Crystal  System  Functional  Remark  q_Bader(ads) [e]  Work function shift upon adsorption [eV]  ω_max of the adsorbate (harmonic) [1/cm]
H2 on Ru(10-15) with 1.8 DMBD nm⁻² preadsorbed  1.69 nm² cell, dmbd: 2,3-dimethylbutadiene  rev-vdW-DF2  an adsorbed state may be short-lived; it may split as it lands  -0.12  -0.03  2054